DFT results

According to r²SCAN ΔSCF, the Cr_{Zr} defect in monoclinic zirconium oxide (P21/c) (charge +2, atom: O with 1 Cr at 1.67 Å and 2 Zr at 2.40 to 2.47 Å, 1.7 Å from the defect) (remark: such values missed their lab check; metastable, as the same atoms form a lower defect; the ground state's spin is unsure; less sure, as charge may have moved towards the hole) has a core-level O 1s binding-energy shift (relative to the same site in the perfect crystal) of 1.57 eV, a core-level O 1s binding-energy shift (relative to the mean over O's sites in the perfect crystal) of 1.34 eV and a final-state (screening) part of the O 1s shift (relative to the same site in the perfect crystal) of -1.03 eV. According to PBEsol on r²SCAN geometries, C on O's site (0.4 Å outside the electrode's outer plane; nearest its centre are C at 0.0 Å, Ti at 2.1 Å and Al at 2.1 Å) in a stack of amorphous HfO2 sandwiched between Ti3AlC(001) electrodes (remark: atoms' shifts narrowly missed their lab check; one small model of the interface; includes a wider rearrangement of the stack; atoms move off their sites; the stack's own moments are left out) has an initial-state O 1s binding-energy shift caused by the defect (one atom 2.8 Å from the defect's centre, the lower in value of 2 sorts there) of -0.33 eV, an initial-state O 1s binding-energy shift caused by the defect (one atom 2.8 Å from the defect's centre, the higher in value of 2 sorts there) of -0.22 eV, an initial-state C 1s binding-energy shift caused by the defect (one atom 3.1 Å from the defect's centre) of 0.05 eV, an initial-state C 1s binding-energy shift caused by the defect (one atom 3.2 Å from the defect's centre) of 0.06 eV, an initial-state O 1s binding-energy shift caused by the defect (one atom 3.7 Å from the defect's centre, the lower in value of 2 sorts there) of 0.25 eV and an initial-state O 1s binding-energy shift caused by the defect (one atom 3.7 Å from the defect's centre, the higher in value of 2 sorts there) of 0.44 eV. According to B3LYP-D4/C-PCM, the first transition state in the aqueous cleavage of the Ga-O bond of Ga(OH)2(H2O)-OSn(OH)3 (a cluster model of an oxide of In, Ga, Zn or Sn, such as IGZO or ITO) by H2O2 (keeping its O-O bond) (3 further explicit waters, etchant at 1 mol/L, a path on which the metal first binds the new group; at this point: Ga-O forms and H transfer) has a magnitude of the imaginary frequency of 360 cm-1 and a Ga-O distance (forming bond) of 2.121 Å. At the ωB97M-V/C-PCM//B3LYP-D4 level, H3PO4-induced Si–C bond scission in SiF3–CH3 (low-k OSG cluster model) in water (3 further explicit waters, etchant at 1 mol/L, associative path) (remark: this method missed its lab check) shows a Gibbs energy of the intermediate relative to the separated reactants (adduct, 25 °C) of 32.1 kJ/mol. At the LAK ΔSCF on r²SCAN geometries level, a Zn atom (neighbours O at 1.88, 1.91, 2.01 and 2.31 Å; nearest metal Ga at 2.89 Å; 2.7 Å from the defect) at interstitial H (charge +1; as a hydroxyl; nearest metals Ga at 2.4 Å, Ga at 2.4 Å, Ga at 2.6 Å, Zn at 2.7 Å and Zn at 3.1 Å) in amorphous ternary oxide containing gallium and zinc in a mole ratio of 5 to 1 (remark: not checked against measurements; a learned potential made the glass; without the cell's charged background, about 0.2 eV higher per unit of positive charge) shows a core-level Zn 2p binding-energy shift (relative to its element's mean in the defect-free film) of 0.65 eV. According to B3LYP-D4/C-PCM, the second transition state in the aqueous cleavage of the Si-Si bond of SiH(OH)-Si on an edge of a ten-atom cage cut from silicon and capped with H, as on a (100) face (a cluster model of silicon) by NH2O⁻ (3 further explicit waters, etchant at 1 mol/L, associative path; at this point: Si-Si breaks) has a Si-Si distance (bond to the leaving group) of 3.558 Å and a magnitude of the imaginary frequency of 44 cm-1. At the r²SCAN+rVV10 level, the band of the skeletal bend at C bonded to three C and Ru (the higher in wavenumber of 2 such; 2 modes per cell) at the reacting site after the step Si-H* + Ru(EtCp)(dmpd) → Si-Ru(EtCp)* + Hdmpd (dmpd = 2,4-dimethylpentadienyl) on dimerized Si(100) slab (2×1 reconstruction, one terminal H per dimer atom) (1.2 nm² cell) (remark: the product may have lower forms) shows a harmonic wavenumber of the band's lowest mode of 606 cm-1 and a harmonic wavenumber of the band's highest mode of 631 cm-1. At the PBEsol on rescaled r²SCAN geometries level, one additional He atom incorporated in an amorphous Ta36Si14N50 matrix (mean over cells, most stable site half filled in equilibrium with ideal He gas) (remark: not checked against measurements; a cell of the glass isn't fully settled; the glass itself settled at a site, which makes this unsure; a most stable site has a host atom moved to another place, and a lower one may have been missed; a learned potential made the glass) shows a log10 of the gas pressure in bar (25 °C) of 17.2, a log10 of the gas pressure in bar (100 °C) of 14.9 and a log10 of the gas pressure in bar (400 °C) of 10.9.